Crystal & Symmetry & Method & Density of states at the Fermi level with spin-orbit coupling [per eV per atom] \\
\hline
Ag$_{2}$AuZn$_{2}$ intermetallic & Immm & DFT-r2SCAN & 0.25 \\